Calculated properties

At the DFT (PBEsol) level, K$_{2}$Pb$_{2}$O$_{3}$ [I2$_{1}$3] shows an energy of formation of -1.3 eV per atom.

At the DFT (PBEsol) level, Gd3ScC [Pm-3m] (on the lattice of Gd3ScO) shows a density of states within about 0.2 eV of the Fermi level of 1.519 states/eV per atom, a spin polarisation near the Fermi level of 3.70 % and a largest spin moment on one atom of 6.973 μB.

According to r2SCAN meta-GGA, Tl$_{3}$VSeS$_{3}$ [R3m] has an energy of formation of -0.7 eV per atom.

According to HISS, ZrGe$_{5}$Ta$_{2}$C$_{2}$ [I4/mmm] has a density of states within about 0.4 eV of the Fermi level of 0.555 states/eV per atom.

According to r2SCAN+rVV10, Hf2PdTe3Se3 [R3] has a volume of 27 Å³ per atom.

According to DFT-LDA, GeSi7 [Amm2] has a volume of 20 Å³ per atom.

At the DFT (PBEsol) level, AlB2-type ZrB$_{2}$ (+0.5% biaxial strain in the (10-10) plane) (remark: without LO-TO splitting) shows a top optical phonon of 789 cm⁻¹.

At the DFT-LDA level, rock-salt SnSb [Fm$\bar{3}$m] shows a density of states within about 0.4 eV of the Fermi level of 0.417 states/eV per atom.